Simulation summary

At the r²SCAN level, Ca,Mo-codoped polar orthorhombic HfO2 (Pca2₁) with 3.12% Ca and 3.12% Mo on the cation sites (fully relaxed Hf30CaMoO64 supercell, one special quasi-random structure) (remark: not checked against measurements) shows an orientationally averaged ε∞ of 4.81.

According to r2SCAN+rVV10, monoclinic (P21/c) Hf0.75Zr0.25O2 with Ga on 12.5% of the cation sites and compensating vacancies on 3.12% of the O sites (stress-free, one quasi-random Hf21Zr7Ga4O62 cell) (remark: not checked against measurements) has an orientationally averaged ε∞ of 4.51.

According to r²SCAN, monoclinic (P21/c) Hf0.5Zr0.5O2 with Ga on 9.38% of the cation sites and P on 9.38% of the cation sites (stress-free, one quasi-random Hf13Zr13Ga3P3O64 cell) (remark: not checked against measurements) has an orientationally averaged ε∞ of 4.42.

According to GGA-PBEsol, Ca,Ta-codoped polar orthorhombic Hf0.5Zr0.5O2 (Pca2₁) with 6.25% Ca and 12.5% Ta on the cation sites (fully relaxed Hf13Zr13Ta4Ca2O64 supercell, one special quasi-random structure) (remark: not checked against measurements) has an orientationally averaged ε∞ of 5.36.

At the GGA-PBEsol level, tetragonal (P42/nmc) Hf0.5Zr0.5O2 with N on 3.12% of the anion sites and F on 3.12% of the anion sites (stress-free, one quasi-random Hf16Zr16O60N2F2 cell) (remark: not checked against measurements; the tetragonal cell is distorted, and is tetragonal only on average) shows an orientationally averaged ε∞ of 5.36.